Calculated properties

WC run on RbKLi2Se2 (P4mm) finished: cell volume per atom = 25.1 Å3/atom